Calculated properties

According to r²SCAN+U, K3FeAs2O6 (P-3m1) has a density-of-states mass of conduction electrons of 7.1 m_0, an effective density of states in the conduction band at room temperature of 4.7e+20 cm^-3, a separation between the lowest conduction band and the next one of the same spin of 0.01 eV, a hole effective mass of 1.4 m_0, a hole DOS effective mass of 1.4 m_0 and an effective density of states at the valence band edge at room temperature of 4.1e+19 cm^-3.